First-principles data

Calculations on monoclinic AgCuZrTe3 (space group C2/m) with r2SCAN + spin-orbit coupling (remark: The undoped crystal's own electrons and holes change the coefficient by 10 μV/K or more up to 10¹⁸ per cm³ at 300 K, up to 10¹⁹ at 600 K and up to 10²⁰ at 900 K, and the second set's often at heavier doping and lower temperature too. Those values hang on the gap, and on giving electrons and holes the same relaxation time. r2SCAN usually makes a gap too narrow. HSE06 gives these bands a gap of 0.54 eV) yield a undoped conductivity over relaxation time (third, 300 K) of 0.0060 ×10¹⁸ per Ω m s, a undoped conductivity over relaxation time (third, 600 K) of 0.19 ×10¹⁸ per Ω m s and a undoped conductivity over relaxation time (third, 900 K) of 0.74 ×10¹⁸ per Ω m s.